DFT results

r2SCAN + harmonic transition-state theory gives a single H atom inserted into amorphous Ta₅₀N₃₂O₁₈ (mean over cells, no tunneling) (remark: not checked against measurements; for H in metallic glasses such barriers are mostly above the measured ones; a learned potential made the glass; may be off by several orders of magnitude) a log₁₀ D (D in m²/s) at 25 °C of -27.8, a log₁₀ D (D in m²/s) at 100 °C of -23.5 and a log₁₀ D (D in m²/s) at 400 °C of -15.8.